Computed values

| Crystal | Case | Method | Remark | Activation energy for reaction out of the adsorbed state from the Arrhenius equation at 250 °C [eV] | log10 of the prefactor of the reaction from the adsorbed state in s⁻¹ at 250 °C | log10 of the forward rate constant from the adsorbed state (s⁻¹) at 250 °C | log10 of the rate constant of the reverse reaction in s⁻¹ at 250 °C | log10 of the probability of reaction per gas-surface collision at 250 °C |
|---|---|---|---|---|---|---|---|---|
| bare Ru(0001) | reaction Ru(dmbd)(CO)3 → C9H9O3Ru* + H* (by C-H scission; Ru(dmbd)(CO)3 = tricarbonyl(2,3-dimethylbutadiene)ruthenium) at a full inhibitor layer of (dimethylamino)trimethylsilane (bound by SiMe3(NMe2) → SiC5H14N* + ½ H2; 1.9 per nm²), 1.57 nm² cell, gas at 10 Pa | transition-state theory on r2SCAN+rVV10 | not checked against measurements; the inhibitors move aside, over an unknown barrier; with estimated vibrations | 1.08 | 11.7 | 1.3 | 4.0 | -12.8 |